Computed values

Within r2SCAN, B11 TiCu(101) surface is found to have a surface energy of 2.30 J/m².
Ge₄O₃Se₅ (#3) was studied in r2SCAN, where its energy of formation equals -0.76 eV per atom.
WSi2As2P2 (R3m) (temperature: 300, mass of: W, mass: 31.0) was studied in Boltzmann equation in r²SCAN+rVV10, with W's mass set to 31, where its share of the lattice thermal conductivity that is tunnelling between modes at 300 K by the Boltzmann equation in r2SCAN, with one element's mass changed equals 0.08 %, its share of the heat-carrying phonons' scattering that is by four-phonon collisions at 300 K by the Boltzmann equation in r2SCAN, with one element's mass changed equals 6.1 %, its free path beyond which half of the heat is carried at 300 K by the Boltzmann equation in r2SCAN, with one element's mass changed equals 262.3 nm, its lattice thermal conductivity along a at 300 K by the Boltzmann equation in r2SCAN, with one element's mass changed equals 90.93 W/(m K), its lattice thermal conductivity along b at 300 K by the Boltzmann equation in r2SCAN, with one element's mass changed equals 90.93 W/(m K) and its lattice thermal conductivity along c at 300 K by the Boltzmann equation in r2SCAN, with one element's mass changed equals 5.23 W/(m K).
The (100) surface of MgO2 (Pa-3) was studied in r2SCAN, where its ionization potential equals 5.93 eV.
Within Ziman's formula (on r²SCAN's electron-phonon coupling, with PBEsol's spin-orbit correction), Th₃Si₂Se (#71) (spin-orbit: if heavy) is found to have a rise of the phonon-limited resistivity with temperature at 300 K in r2SCAN, with any correction for spin-orbit coupling of 0.365 % per K.
HgGe₆SiSbAs (#44) was studied in r2SCAN, where its density equals 5.79 g/cm³, its energy above competing phases equals 82 meV/atom, its cohesive energy equals 3.32 eV/atom and its states at Fermi level equals 0.11 per eV per atom.
Within r2SCAN, V5P9 (Cm) is found to have a bulk modulus of 161 GPa.
Si₂₀BC₁₈N (#25) was studied in r2SCAN, where its shear modulus equals 198 GPa and its Young's modulus equals 457 GPa.